Calculated properties

Compound	Symmetry	Method	ΔE(VB1–VB2) [eV]
La(SH)2Br	P21/m	r2SCAN meta-GGA	0.26
monoclinic C<sub>15</sub>H<sub>10</sub>F<sub>3</sub>NO<sub>2</sub>	P2<sub>1</sub>, no. 4	r²SCAN+rVV10	0.09